First-principles data

Within PET-MAD-S 1.6 (machine-learned potential), ordered Cd0.8Hg0.2S (space group Imm2, orthorhombic) is found to have an average volume per atom of 26 Å^3/atom.
CdHg2Se2Te (100) (space group Cmc21, orthorhombic) (13.2-Å-thick slab) was studied in r2SCAN+D3(BJ)-ATM, where its EA equals 4.6 eV.
Within HSE06, a substitutional I impurity at the Te site (ITe) (site 3 of 5) in TlGe3SbTe5 (space group Cm, monoclinic) (1/15 substitution) (remark: doubtful: it includes the strain energy of another functional's geometry) is found to have an energy of substitution of 0.5 eV.
Within r2SCAN, the (110) surface of Nb5Mo4 (space group I4/mmm) (6.8 Å film) (remark: doubtful) is found to have a density of electronic states g(E) within roughly 0.2 eV on either side of the Fermi level of 1.060 states/eV per atom.